{"formula": "CaCo₄Y", "sg": "F4̄3m", "xc": "r2SCAN", "CIE L*": 82, "colour parameter a*": 1, "CIELAB b*": 6, "CIELAB chroma C*": 6}